| Formula | Space group | Method | Result |
|---|---|---|---|
| orthorhombic AsClF2 | Ama2 | HSEsol | formation energy -1.7 eV per atom |
| Ce<sub>2</sub>FeRu<sub>3</sub> | R-3m, #166 | r²SCAN | density 10.11 g/cm³; energy above competing phases 58 meV/atom; cohesive energy 5.53 eV/atom; states at Fermi level 0.82 per eV per atom |